First-principles data

## TaTiRu2 (P4/mmm)
PBEsol results
density of states within about 0.2 eV of the Fermi level: 1.001 states/eV per atom
mean Fermi velocity: 3.223 10⁵ m/s

## MnNi2Al4 (R-3m)
PET-OMat-S (machine-learned potential) results
volume: 13.5 Å³ per atom

## Pt2Tl3 (P-3m1)
RPA@r2SCAN results
formation energy: -0.04 eV per atom

## Ba2ZrO2Se2 (I4/mmm), cell parameters taken from Sr2ZrO2Se2
PBEsol results
elastic constant C33: 159.2 GPa
elastic constant C44: 26.20 GPa
Poisson's ratio (Hill average): 0.293
longitudinal speed of sound in a polycrystal: 5.200 km/s
transverse speed of sound in a polycrystal: 2.813 km/s
elastic Debye temperature: 344.6 K

## Ru2CuAl3 (P4/mmm)
SevenNet-l3i5 (machine-learned potential) results
formation energy: -0.62 eV per atom

## RbKPb2P2 (P3m1)
r2SCAN results
volume: 32.4 Å³ per atom

## LiNbO3-type zinc metagermanate (R3c)
TPSSh results
calculated smallest direct gap: 2.958 eV

## TiVMo2O6 (R3), -2% [0001] uniaxial strain
HSE06 results
remark: doubtful
net magnetic moment: 0.10 μB per atom